{"compound": "amorphous SiO2 with a surface OH density of 4.1 nm⁻²", "system": "etch step (*O)SiF3 + CHF3(g) → *OCHF2 + SiF4(g) (CHF3 breaking the last Si-O back bond; once the site has reacted with 2 HF), at the Si that starts bonded to F at 1.56, F at 1.57, F at 1.57 and O at 1.60 Å, whose 1.60 Å bond breaks, 1.45 nm² cell", "method": "RPBE//r2SCAN+rVV10", "remark": "not checked against measurements; a better way to the gas may need less; one patch of a glass that a learned potential made; one site of one small amorphous model; the surface is metastable, as it has a lower form", "E_des of the gaseous product [eV]": -0.38}